Simulation summary

Calculations on thermal ALD of Ti5Si3 on Si/Ti-terminated Ti5Si3(0001) from Ti(N(CH3)2)2Cl2, then SiH3CH3 (doses: 10 Pa for 2 s then 100 Pa for 10 s, with 5 s purges) with a mean-field microkinetic model on optB88-vdW//rev-vdW-DF2 (worse than guessing on published processes) (remark: this model missed its lab check; growth from the precursor alone may be false; the model has no sink for the precursor's carbon, so any that stays limits growth; saturation is unsure, as dense layers rebuild the surface; no growth of Ti5Si3, with solid SiC favoured; that may be false, as this functional puts deposition too far uphill) yield a net growth per cycle (GPC) of Si at 300 °C of 0.00 atoms/nm² and a net growth per cycle (GPC) of Ti at 300 °C of 0.00 atoms/nm². Calculations on thermal ALD of TiSi2 on Si/Ti-terminated C54-TiSi2(131) (axes a < b < c) from Ti(N(CH3)2)2Cl2, then SiH3N(CH3)2 (doses: 10 Pa for 2 s then 100 Pa for 10 s, with 5 s purges) with a mean-field microkinetic model on RPBE//rev-vdW-DF2 (worse than guessing on published processes) (remark: this model missed its lab check; growth from the precursor alone may be false; the model has no sink for the precursor's carbon, so any that stays limits growth; saturation is unsure, as dense layers rebuild the surface; no growth of TiSi2, with solid SiC favoured; that may be false, as this functional puts deposition too far uphill) yield a net growth per cycle (GPC) of Si at 100 °C of 0.00 atoms/nm² and a net growth per cycle (GPC) of Ti at 100 °C of 0.00 atoms/nm².